DFT results

Q: What does PBEsol give for neutral hydrogen at an interstitial site in ordered InP$_{0.4}$As$_{0.4}$Sb$_{0.2}$ in Cm, monoclinic (periodic cell with 30 atoms)?
A: The theoretical energy of the lowest unoccupied state relative to the highest occupied state is 0.000 eV.

Q: What does LDA give for a neutral As vacancy (site 3 of 5) in In7GaAs5Sb3 in R3m (48-atom cell)?
A: The theoretical energy of the lowest unoccupied state relative to the highest occupied state is 0.000 eV.

Q: What does LAK give for neutral interstitial antimony in FeNiSb$_{6}$ in C2/m, monoclinic (periodic cell with 32 atoms)?
A: The theoretical energy of the lowest unoccupied state relative to the highest occupied state is 0.000 eV.

Q: What does HSE06 give for a chromium substitutional on titanium in LiNbO3-type magnesium metatitanate in R3c, rhombohedral (1/8 substitution)?
A: The theoretical energy of the lowest unoccupied state relative to the highest occupied state is 2.539 eV and the net spin magnetic moment per cell is 2 μ_B.

Task: estimate the HSE12s result for PrC3O6H3 in R3m.
Answer: theoretical energy of the lowest unoccupied state relative to the highest occupied state 6.118 eV and largest local magnetic moment (spin contribution) 1.907 μ_B

Q: What does PBEsol give for Pb4S3Te in Cmmm?
A: The theoretical energy of the lowest unoccupied state relative to the highest occupied state is 0.000 eV.

Q: What does DD-r²SCANH give for a bismuth substitutional on titanium (5-fold site) in HfTi$_{2}$GeO$_{8}$ in Cm, monoclinic (1/6 substitution)?
A: The theoretical energy of the lowest unoccupied state relative to the highest occupied state is 1.923 eV, the net spin magnetic moment per cell is 1 μ_B and the largest local magnetic moment (spin contribution) is 0.239 μ_B.

Task: estimate the vdW-DF-cx result for a neutral vacant indium site (site 4 of 5) in ordered In$_{0.625}$Ga$_{0.375}$As$_{0.375}$Sb$_{0.625}$ in Cm, monoclinic (periodic cell with 32 atoms).
Answer: theoretical energy of the lowest unoccupied state relative to the highest occupied state 0.000 eV

Q: What does mBEEF give for a neutral In-on-Sb antisite (site 3 of 3) in InGa5P3Sb3 in P1 (24-atom cell)?
A: The theoretical energy of the lowest unoccupied state relative to the highest occupied state is 0.000 eV.

Task: estimate the PBEsol result for As substituting for S (site 3 of 4) in Pb5Sn3S4Se4 in Pmm2 (12.5% As).
Answer: theoretical energy of the lowest unoccupied state relative to the highest occupied state 0.000 eV

Task: estimate the HSE06 result for C substituting for N (site 3 of 4) in Y3Sc3In2N8 in R-3m (1 in 24).
Answer: theoretical energy of the lowest unoccupied state relative to the highest occupied state 0.706 eV, net spin magnetic moment per cell 1 μ_B and largest local magnetic moment (spin contribution) 0.508 μ_B

Task: estimate the HSE12s result for P substituting for Mg in antifluorite Mg2Ge in Fm-3m (1 in 16).
Answer: theoretical energy of the lowest unoccupied state relative to the highest occupied state 0.000 eV